Mo on Ru(0001)-supported pseudomorphic bilayer Pt (one adatom)
functional: transition-state theory on r2SCAN+rVV10
remark: not checked against measurements; the adatom is metastable, as it's lower once it enters or rearranges the surface; functionals disagree on its spin; the added element's arrangement is assumed; only a scale, as the barrier is under 3 kT
rate per path of hopping in the easiest direction (400 °C): 1.6e+11 s⁻¹

Rh/Cu(110) (single adatom)
functional: transition-state theory on RPBE with r2SCAN+rVV10's prefactor
remark: the same calculation in r2SCAN+rVV10 missed its lab check on barriers
rate per path of hopping in the easiest direction (25 °C): 900000 s⁻¹
rate per path of hopping in the easiest direction (100 °C): 1.8e+07 s⁻¹
rate per path of hopping in the easiest direction (250 °C): 5.2e+08 s⁻¹
rate per path of hopping in the easiest direction (400 °C): 3.4e+09 s⁻¹

a single Ru adatom on Mo(110) with Co in a quarter of its top layer
functional: transition-state theory on RPBE with PBEsol's prefactor
remark: not checked against measurements; the added element's arrangement is assumed
rate per path of hopping in the easiest direction (25 °C): 6.9 s⁻¹
rate per path of hopping in the easiest direction (100 °C): 1400 s⁻¹
rate per path of hopping in the easiest direction (250 °C): 620000 s⁻¹
rate per path of hopping in the easiest direction (400 °C): 1.8e+07 s⁻¹

Ru on Ir(111)-supported pseudomorphic bilayer Pt (one adatom)
functional: transition-state theory on PBEsol with r2SCAN+rVV10's prefactor
remark: not checked against measurements; the added element's arrangement is assumed
rate per path of hopping in the easiest direction (25 °C): 2e+09 s⁻¹
rate per path of hopping in the easiest direction (100 °C): 8.4e+09 s⁻¹
rate per path of hopping in the easiest direction (250 °C): 4.2e+10 s⁻¹
rate per path of hopping in the easiest direction (400 °C): 1e+11 s⁻¹

individual Mo adatom on Rh(111) in the presence of 0.25 ML of coadsorbed C
functional: transition-state theory on RPBE
remark: not checked against measurements; the added element's arrangement is assumed; the prefactor is assumed, and may be tenfold off
rate per path of hopping in the easiest direction (25 °C): 2.2e-13 s⁻¹
rate per path of hopping in the easiest direction (100 °C): 3.6e-08 s⁻¹
rate per path of hopping in the easiest direction (250 °C): 0.034 s⁻¹
rate per path of hopping in the easiest direction (400 °C): 74 s⁻¹

Cu monomer on Ta(110) with a quarter of the first-layer atoms replaced by Zn
functional: transition-state theory on PBEsol with r2SCAN+rVV10's prefactor
remark: not checked against measurements; the added element's arrangement is assumed
rate per path of hopping in the easiest direction (25 °C): 14000 s⁻¹
rate per path of hopping in the easiest direction (100 °C): 660000 s⁻¹
rate per path of hopping in the easiest direction (250 °C): 5.3e+07 s⁻¹
rate per path of hopping in the easiest direction (400 °C): 6e+08 s⁻¹

Cu/θ-TaN(0001) (single adatom, clean Ta-terminated surface)
functional: transition-state theory on RPBE with rev-vdW-DF2's prefactor
remark: the same calculation in r2SCAN+rVV10 missed its lab check on barriers; only a scale, as the barrier is under 3 kT
rate per path of hopping in the easiest direction (400 °C): 1.6e+11 s⁻¹

a single Ti adatom on Ni(111)
functional: transition-state theory on RPBE
remark: the same calculation in r2SCAN+rVV10 missed its lab check on barriers
rate per path of hopping in the easiest direction (25 °C): 2.8e+10 s⁻¹
rate per path of hopping in the easiest direction (100 °C): 7.1e+10 s⁻¹